First-principles data

Formula & Space group & System & Functional & Result \\
\hline
ordered SnSi$_{1.5}$Ge$_{0.5}$C$_2$ & Imm2 & - & SevenNet-0 (machine-learned potential) & lowest optical phonon at the zone centre (negative if imaginary) 72.64 cm⁻¹ \\
SiBi$_3$O$_7$ & P6$_3$ & neutral Si monovacancy ($\mathrm{V_{Si}}$), simulation box of 44 atoms & r2SCAN & mean outward shift of the defect site's first shell of neighbours 0.465 Å; largest shift of a host atom 0.947 Å \\
YMnC$_2$ & P6$_3$/mmc & neutral C monovacancy ($\mathrm{V_{C}}$), simulation box of 32 atoms & MVS & density of states within about 0.4 eV of the Fermi level 0.319 states/eV per atom; spin polarisation near the Fermi level -2.18 %; largest spin moment on one atom 3.412 μB \\
La$_2$SbSe & - & (11$\bar{2}$0)-oriented film, approximately 9 Å thick, {110} in cubic notation, with cerium replacing the outermost lanthanum & PBEsol & density of states within about 0.2 eV of the Fermi level 2.555 states/eV per atom; spin polarisation near the Fermi level 81.66 %; largest spin moment on one atom 1.056 μB \\